Simulation summary

formula & symmetry & system & method & result \\
\hline
Y4CoCu3 & Pmm2 & Mn substituting for Co, 1 in 4 & r2SCAN & DOS near E_F (about ±0.4 eV) 0.784 states/eV per atom; spin polarization ratio near the Fermi energy -12.36 %; total magnetic moment per cell 4.331 μ_B; largest on-site spin moment 3.846 μ_B \\
TiPt₂CuAl₂ intermetallic & P2/m, no. 10 & neutral aluminum vacancy (VAl) (next to 2 Al, 2 Cu, 4 Pt and 2 Ti), periodic cell with 36 atoms & r2SCAN & DOS near E_F (about ±0.4 eV) 0.491 states/eV per atom \\
B2 ruthenium monosilicide & - & substitutional zinc on the ruthenium site (ZnRu), 1 out of 16 & HSE03 & DOS near E_F (about ±0.4 eV) 0.173 states/eV per atom \\
Zr₄NbCN₄ & R3m, no. 160 & - & v2-sregTM & DOS near E_F (about ±0.4 eV) 0.355 states/eV per atom \\